Simulation summary

| Formula | Symmetry | System | Theory | Remark | Result |
|---|---|---|---|---|---|
| α-quartz silicon(IV) oxide | - | Ge(Si)–B(Si) center, charge -1 | r2SCAN | such values missed their lab check | initial-state O 1s binding-energy shift from the perfect crystal (one atom 2.9 Å from the defect's centre) -0.76 eV; initial-state Si 2p binding-energy shift from the perfect crystal (one atom 3.3 Å from the defect's centre) -1.10 eV; initial-state Si 2p binding-energy shift from the perfect crystal (one atom 3.6 Å from the defect's centre, the lower in value of 2 sorts there) -1.13 eV; initial-state Si 2p binding-energy shift from the perfect crystal (one atom 3.6 Å from the defect's centre, the higher in value of 2 sorts there) -0.77 eV; initial-state O 1s binding-energy shift from the perfect crystal (one atom 3.6 Å from the defect's centre) -0.94 eV; initial-state Si 2p binding-energy shift from the perfect crystal (one atom 3.8 Å from the defect's centre) -1.12 eV |
| ordered Hf0.5Zr0.5O2 | Pc, monoclinic | Ga(Hf) defect, polar orthorhombic phase, Hf and Zr in alternate (001) planes, charge -1 | r2SCAN | such values missed their lab check | initial-state O 1s binding-energy shift from the perfect crystal (one atom 3.2 Å from the defect's centre) -0.09 eV; initial-state O 1s binding-energy shift from the perfect crystal (one atom 3.6 Å from the defect's centre) -0.12 eV; initial-state O 1s binding-energy shift from the perfect crystal (one atom 4.8 Å from the defect's centre) -0.24 eV |